Computed values

| compound | space group | case | functional | remark | result |
|---|---|---|---|---|---|
| Co₃Ni | R3̄m | +3% biaxial strain in the (0001) plane | AM05 | - | net spin moment 1.39 μ_B/atom |
| 1:2 ordered perovskite Ba₃MgTa₂O₉ | - | at 3 GPa | HSE06+BSE | doubtful: the reference from which the result counts may be unsound | binding energy of the lowest zero-momentum exciton 0.633 eV |
| Ru₂Cu₃PtAl₆ | P4/mmm | - | BLYP | - | calculated energy band gap 0.00 eV |
| Sr₆TaO₈ | Fm3̄m | -3% biaxial strain in the (001) plane | SevenNet-l3i5 (machine-learned potential) | - | V/N 17.4 A^3/atom |